Calculated properties

Within RPBE, the S_Ni substitutional defect at the (101) twin boundary in MnP-type NiSi (area per solute atom of 1.01 nm²) (remark: not checked against measurements; the solute relaxes over 1 Å off that site) is found to have a lowest segregation energy, referenced to a substitutional site in bulk NiSi (negative values favour segregation) of -1.47 eV.